Simulation summary

Na + Ti system (two neutral atoms in free space), lowest-lying state found, unrestricted orbitals
functional: scalar-relativistic r2SCAN
excess of α over β electrons at an interatomic distance of 2.6 Å: 3

Cu + La system (two neutral atoms in free space), lowest-lying state found, unrestricted orbitals
functional: scalar-relativistic r2SCAN
remark: spin-contaminated, so the true ground state's may differ
excess of α over β electrons at an interatomic distance of 0.3 Å: 0.00
excess of α over β electrons at an interatomic distance of 0.35 Å: 0.00
excess of α over β electrons at an interatomic distance of 0.4 Å: 0.00

an isolated pair of neutral Tc and W atoms, lowest electronic state found, spin-unrestricted
functional: scalar-relativistic PBE0
remark: unlike r2SCAN's
excess of α over β electrons at an interatomic distance of 0.8 Å: 1

K + Ni system (two neutral atoms in free space), lowest-lying state found, unrestricted orbitals
functional: scalar-relativistic MP2
remark: unlike r2SCAN's
excess of α over β electrons at an interatomic distance of 0.4 Å: 3

He + Hg system (two neutral atoms in free space), lowest-lying state found, unrestricted orbitals
functional: scalar-relativistic ωB97M-V
remark: unlike r2SCAN's
excess of α over β electrons at an interatomic distance of 0.35 Å: 0.00
excess of α over β electrons at an interatomic distance of 0.4 Å: 0.00

Ne + Na system (two neutral atoms in free space), lowest-lying state found, unrestricted orbitals
functional: scalar-relativistic r2SCAN
excess of α over β electrons at an interatomic distance of 0.1 Å: 3
excess of α over β electrons at an interatomic distance of 0.125 Å: 1
excess of α over β electrons at an interatomic distance of 0.15 Å: 1
excess of α over β electrons at an interatomic distance of 0.2 Å: 1
excess of α over β electrons at an interatomic distance of 0.25 Å: 3
excess of α over β electrons at an interatomic distance of 0.3 Å: 3

isolated neutral Be–Be diatomic system, lowest-lying state found, unrestricted orbitals
functional: scalar-relativistic r2SCAN
excess of α over β electrons at an interatomic distance of 1.2 Å: 2
excess of α over β electrons at an interatomic distance of 1.3 Å: 2
excess of α over β electrons at an interatomic distance of 1.4 Å: 2
excess of α over β electrons at an interatomic distance of 1.5 Å: 2
excess of α over β electrons at an interatomic distance of 1.6 Å: 2
excess of α over β electrons at an interatomic distance of 1.8 Å: 2

P + Co system (two neutral atoms in free space), lowest-lying state found, unrestricted orbitals
functional: scalar-relativistic Hartree-Fock
remark: unlike r2SCAN's
excess of α over β electrons at an interatomic distance of 2 Å: 2

P + Kr system (two neutral atoms in free space), lowest-lying state found, unrestricted orbitals
functional: scalar-relativistic LDA
remark: unlike r2SCAN's
excess of α over β electrons at an interatomic distance of 0.9 Å: 1

He + Sc system (two neutral atoms in free space), lowest-lying state found, unrestricted orbitals
functional: scalar-relativistic r2SCAN
remark: spin-contaminated, so the true ground state's may differ
excess of α over β electrons at an interatomic distance of 1.2 Å: 1
excess of α over β electrons at an interatomic distance of 1.3 Å: 1
excess of α over β electrons at an interatomic distance of 1.4 Å: 1
excess of α over β electrons at an interatomic distance of 1.5 Å: 1
excess of α over β electrons at an interatomic distance of 1.6 Å: 1
excess of α over β electrons at an interatomic distance of 1.8 Å: 1

an isolated pair of neutral Rb and Lu atoms, lowest electronic state found, spin-unrestricted
functional: scalar-relativistic r2SCAN
excess of α over β electrons at an interatomic distance of 0.35 Å: 0.00
excess of α over β electrons at an interatomic distance of 0.4 Å: 0.00
excess of α over β electrons at an interatomic distance of 0.45 Å: 2
excess of α over β electrons at an interatomic distance of 0.5 Å: 2
excess of α over β electrons at an interatomic distance of 0.6 Å: 0.00
excess of α over β electrons at an interatomic distance of 0.7 Å: 0.00

an isolated pair of neutral Sc and Ni atoms, lowest electronic state found, spin-unrestricted
functional: scalar-relativistic r2SCAN
excess of α over β electrons at an interatomic distance of 0.5 Å: 3
excess of α over β electrons at an interatomic distance of 0.6 Å: 1
excess of α over β electrons at an interatomic distance of 0.7 Å: 1
excess of α over β electrons at an interatomic distance of 0.8 Å: 1
excess of α over β electrons at an interatomic distance of 0.9 Å: 1
excess of α over β electrons at an interatomic distance of 1 Å: 1